According to PBEsol, Ti6RhNi (space group Pm-3) has a density of states N(E) averaged over approximately E_F ± 0.2 eV of 1.310 states/eV per atom.